DFT (r2SCAN) gives the (111) surface of Ru2MnGe (space group Fm-3m) (ending in half a plane of Ru over Mn) a work function of 4.3 eV.

r2SCAN with HSE06 band edges predicts that Cl on O's site in Zn2Ti3O8 (space group P4332) (site 24e at 0.11 0.14 0.39) (remark: further charges may be stable) has a zero phonon line (hole capture at charge 0) of 3.92 eV, a relaxation energy (hole capture at charge 0) of 0.74 eV, a mean phonon energy (hole capture at charge 0) of 71 meV, a lower bound on the Huang Rhys factor (hole capture at charge 0) of 10.4, a classical barrier to nonradiative capture (hole capture at charge 0) of 3.41 eV and an emission peak if radiative (hole capture at charge 0) of 3.18 eV.

DFT (r2SCAN) predicts that the (0001) surface of Ag3NSeO3 (space group R3c) (ending in half a plane of Ag over Se) has a work function of 5.5 eV.

PBE0 gives La on Hf's site next to interstitial F in monoclinic HfO2 (space group P21/c) (remark: F_i can rearrange into a lower defect) a binding energy (positive if they attract) (La_Hf(-1) + F_i(-1) → La_Hf–F_i(-2)) of 0.54 eV.